crystal  symmetry  case  theory  remark  top optical phonon [cm-1]
BaPd2Ag4  I4/mmm  -  HSE06  without LO-TO splitting  168
HfZr2Ru3  P4/mmm  -  MACE-MPA-0 (machine-learned potential)  without LO-TO splitting  241
Cd4Co  I4/m  +2.25% biaxial strain in the (001) plane, other dimensions held  PBEsol  without LO-TO splitting  201
Zn2Cd2SeTe3  C2  -  PBEsol  without LO-TO splitting  201
CuAu2AsS4  I-42m  on the lattice of CuAu2AsSe4  PBEsol  without LO-TO splitting  229
LaSc2F3At6  Cm  -  r2SCAN+D3(BJ)  without LO-TO splitting  291
BaHBrCl  Pm  -  r2SCAN  without LO-TO splitting  4379
Ga2AlNAs2  I-4m2  at 2.5 GPa  PBEsol  without LO-TO splitting  468